| Formula | Theory | Remark | Result |
|---|---|---|---|
| single Mo adatom on one layer of pseudomorphic Ru on W(110) | DFT (PBEsol) | the clean slab's structure differs between functionals; the added element's arrangement is assumed | d_min(adatom–Ru) at the lowest-energy adsorption site 2.35 Å; elevation above the unadsorbed surface's outermost atom at the energetically lowest site 1.25 Å; Bader charge at the most stable site 0.42 e; adatom spin moment magnitude (Hirshfeld) at the preferred adsorption site 0.00 μ_B |
| individual Mo adatom on Ru(0001) in the presence of 0.25 ML of coadsorbed I | r2SCAN+rVV10 | the slab's magnetism may be an artefact; the added element's arrangement is assumed | adatom–Ru bond length (shortest) at the lowest-barrier diffusion transition state 2.26 Å; h_TS of the easiest hop (zero at the clean surface's outermost atom) -0.50 Å; Bader charge at the saddle point of the lowest-barrier hop 0.54 e; abs(μ_spin) on the adatom (Hirshfeld, easiest-hop saddle) 0.00 μ_B |